Computed values

1. amorphous oxide with a metal composition of In:Ga:Zn = 3:2:1, Ga atom (neighbours O at 1.88, 1.91, 1.91 and 2.00 Å; H at 1.69 Å; nearest metal Zn at 2.91 Å; 1.69 Å from the defect) at interstitial H (charge -1; as H on metal; nearest metals Ga at 1.7 Å, In at 2.1 Å, In at 2.1 Å, In at 2.9 Å and Ga at 3.2 Å): r2SCAN (remark: such values missed their lab check; a learned potential made the glass; usually not the lowest form at this charge) gallium-71 quadrupolar coupling C_Q -16.7 MHz, asymmetry parameter of the nuclear quadrupole interaction 0.39
2. cubic diamond (carbon), Mn on a lattice site, total magnetization (μB): 1 for q = 0, 0 for q = -1: HISS (remark: such values missed their lab check) Eem for electron capture at q = 0 (vertical, if radiative) 2.57 eV, E_opt (vertical), electron photoionization to the conduction band from charge -1 2.63 eV, vertical emission energy for radiative hole capture at charge state -1 3.39 eV, vertical excitation energy from the VBM to the defect level, initial charge state 0 3.45 eV
3. (101) surface of α-cristobalite SiO2 with a single-silanol density of 4.9 nm⁻², Al atom (in C2H6Al; bonded to H and C, and to 2 O of the surface) of the adsorbed product of the step O-AlEt2* → O-AlHEt* + CH2=CH2 (earlier: AlEt3 monomer binds at O-H and loses Et as C2H6), at a coverage of 0.61/nm²: r2SCAN ΔSCF on r2SCAN+rVV10 geometries (remark: not checked against measurements; the product may have lower forms) Al 2p3/2 CLS (reference: Al coordinated to 3 C in a free Et3Al molecule) 0.29 eV, initial-state part of the Al 2p3/2 shift (relative to Al bonded to 3 C in gaseous AlEt3) 0.78 eV, final-state (screening) part of the Al 2p3/2 shift (relative to Al bonded to 3 C in gaseous AlEt3) -0.49 eV
4. Si2H6 adsorbed on Ni/Si-terminated NiSi(111) precovered with 1.9 Me-amd per nm², 1.54 nm² cell, Me-amd: N,N'-dimethylacetamidinate: RPBE//rev-vdW-DF2 (remark: the same calculation in rev-vdW-DF2 missed its lab check on clean surfaces; an adsorbed state may be short-lived; the search may have missed a lower arrangement of the layer) adsorption energy (negative values indicate binding) 0.74 eV
5. coherent rutile TiO2/ZrO2 multilayer with periodic (101) stacking, 1/3 periodicity in cation planes, stress-free cell of Pc symmetry: HSE06 on r2SCAN+rVV10 geometries (remark: not checked against measurements) calculated band gap 4.27 eV
6. nitrogen vacancy near the Si3N4/GaN(1-100) interface, 3.4 Å into the GaN from interface 2, site bonded to 4 Ga: HSE06 (remark: one site in one model) total spin magnetic moment (q = +1) 0.00 μ_B, minimum Ga–Ga distance across the vacancy (q = +1) 3.15 angstrom
7. clean (111) surface of platinum, C atom (in C6H18HfN3; bonded to 3 H and N; one of 6 alike) of the adsorbed product of the step Hf(NMe2)4 → Hf(NMe2)3* + NMe2*, at a coverage of 0.94/nm²: r2SCAN on r2SCAN+rVV10 geometries (remark: the program warned about the relaxation's electronic state; the product may have lower forms) ground-state partial charge on C from Bader analysis 0.41 e, initial-state C 1s CLS range over like atoms (max − min) 0.59 eV
8. a rearranged form of bare β-Ga2O3(010), after adsorbing 7.3 HBr per nm², 1.37 nm² cell: RPBE//r2SCAN+rVV10 (remark: a rebuilt layer, which a real surface needn't reach) surface-modification-induced change in vacuum level relative to the electrostatic potential at the slab center 0.03 eV
9. luzonite Ga3AlAs4, W interstitial defect, atomically ordered alloy: DD-RSH-CAM (remark: a lower state may be missing; a further charge may be stable; this method missed its lab check) lower limit of the stable charge states 0.00 e
10. cubic nickel disilicide in Fm-3m, No. 225, Cr at the Ni position: optB86b-vdW on r2SCAN geometries (remark: not checked against measurements) dissolution energy of Cr with elemental bulk Cr and Ni as reference states 0.69 eV
11. aluminium nitride, complex of Y at the Al position and Ge at the Al position, charge +1, atom: Ge with 4 N at 1.84 to 1.89 Å, part of the defect: PBEsol ΔSCF on r2SCAN geometries (remark: such values missed their lab check) Ge 2p binding energy minus that of germanium substituting for aluminum in charge state +1 -0.09 eV
12. gaseous Lu(OH)2, name: dihydroxolutetium: G0W0@ωB97X-D3(BJ)//ωB97X-D3(BJ) (remark: not checked against measurements) binding energy of occupied level 1, counted from the highest, with levels of like energy grouped 6.2 eV, binding energy of occupied level 2, counted from the highest, with levels of like energy grouped 11.3 eV, binding energy of occupied level 3, counted from the highest, with levels of like energy grouped 11.5 eV, binding energy of occupied level 4, counted from the highest, with levels of like energy grouped 15.2 eV, binding energy of occupied level 5, counted from the highest, with levels of like energy grouped 15.4 eV, binding energy of occupied level 6, counted from the highest, with levels of like energy grouped 15.8 eV